PET-MAD-S 1.6 (machine-learned potential) predicts that the (100) surface of BeAg₂SnTe₄ (No. 121) (15.1-Å-thick slab) has a surface energy of 0.54 J/m².
HSEsol predicts that the (11-20) surface of Nb₄InC₂P (No. 187) (4.8-Å-thick slab) (remark: doubtful: it includes the strain energy of another functional's geometry) has a surface energy of 2.60 J/m².
MACE-MPA-0 (machine-learned potential) predicts that the (110) surface of BaAg₂SiSe₂Te₂ (No. 42) (7.3-Å-thick slab) has a surface energy of 0.18 J/m².
rVV10 predicts that the (010) surface of YNbIr₂Sb₂ (No. 31) (9.0-Å-thick slab) (remark: doubtful: it includes the strain energy of another functional's geometry) has a surface energy of 1.42 J/m².
r2SCAN predicts that the (010) surface of In₃AsSb₂ (No. 12) (8.9-Å-thick slab) has a surface energy of 0.35 J/m².
PBEsol predicts that the (10-11) surface of Co₇Ni₂ (No. 162) (9.4-Å-thick slab) has a surface energy of 2.98 J/m².
PBEsol predicts that the (100) surface of BaMg₂Ga₆ (No. 71) (6.5-Å-thick slab) has a surface energy of 0.82 J/m².
PBEsol gives the (110) surface of Y5Ir4In (P4/mmm) (9.4 Å film) a surface energy of 1.31 J/m².
HISS+SOC predicts that the (100) surface of La2Ni3Si2 (C2/m) (9.5 Å film) (remark: doubtful: it includes the strain energy of another functional's geometry) has a surface energy of 1.20 J/m².
PBEsol gives the (100) surface of AuAsO₄ (No. 82) (15.1-Å-thick slab) a surface energy of 0.32 J/m².
HSE06 gives the (100) surface of Ru₄NiSi₅ (No. 12) (11.7-Å-thick slab) (remark: doubtful: it includes the strain energy of another functional's geometry) a surface energy of 1.61 J/m².
r2SCAN predicts that the (110) surface of IrRh₃ (No. 47) (6.6-Å-thick slab) has a surface energy of 2.32 J/m².
HSE06 gives the (11-20) surface of GaAl₃N₃As (No. 156) (4.9-Å-thick slab) (remark: doubtful: it includes the strain energy of another functional's geometry) a surface energy of 0.96 J/m².
HSE06 predicts that the (010) surface of NbVC (No. 12) (4.5-Å-thick slab) (remark: doubtful: it includes the strain energy of another functional's geometry) has a surface energy of 3.06 J/m².
optB88-vdW gives the (001) surface of IrRh₂ (No. 141) (5.7-Å-thick slab) (remark: doubtful: it includes the strain energy of another functional's geometry) a surface energy of 3.04 J/m².
LDA gives the (11-20) surface of SrTa2O6 (P-31m) (10.6 Å film) (remark: doubtful: it includes the strain energy of another functional's geometry) a surface energy of 1.07 J/m².